{"compound": "CdInSbS", "space_group": "R3m", "method": "r²SCAN0", "volume [Å³ per atom]": 30}
{"compound": "YCr2GeSi", "space_group": "I4mm", "method": "rMS-RPBEl", "remark": "not the ground state; doubtful", "volume [Å³ per atom]": 17}
{"compound": "ZrPdSi", "space_group": "P-62m", "method": "MACE-MPA-0 (machine-learned potential)", "volume [Å³ per atom]": 17}
{"compound": "TaZrC2", "space_group": "Pmmn", "method": "PET-OMAD-S (machine-learned potential)", "volume [Å³ per atom]": 12}
{"compound": "ordered In0.75Ga0.25Te", "space_group": "R3m", "method": "HSE06+D3(BJ)", "volume [Å³ per atom]": 32}
{"compound": "LiAg2Si", "space_group": "Fm-3m", "method": "DFT-PBEsol", "volume [Å³ per atom]": 15}
{"compound": "Ge3Si2C", "space_group": "I-4m2", "system": "(001)-plane biaxial strain: +1%", "method": "PET-MAD-S 1.6 (machine-learned potential)", "volume [Å³ per atom]": 18}
{"compound": "PtAu2", "space_group": "P-3m1", "method": "r²SCAN+rVV10", "volume [Å³ per atom]": 17}